Calculated properties

## Cu on Cu(111) by thermal ALD, Cu(P(CH3)3)Cp/NH3, doses: 10 Pa for 2 s then 100 Pa for 10 s, with 5 s purges
a mean-field microkinetic model on optB88-vdW//rev-vdW-DF2 (worse than guessing on published processes) results
remark: this model missed its lab check; the precursor already loosens a ligand as it lands; the model has no sink for the precursor's carbon, so any that stays limits growth; no growth of Cu; that may be false, as this functional puts deposition too far uphill
net number of Cu atoms deposited per unit area per cycle at 100 °C: 0.00 atoms/nm²
net number of Cu atoms deposited per unit area per cycle at 200 °C: 0.00 atoms/nm²